{"formula": "monoclinic La2Co2Al2C", "sg": "C2/m", "xc": "DFT (r2SCAN)", "magnetic moment [μB per atom]": 0.00}
{"formula": "orthorhombic PuFeH5", "sg": "Immm", "xc": "DFT (r2SCAN)", "site moments (Pu) [μB]": 4.27, "site moments (Fe) [μB]": -0.42}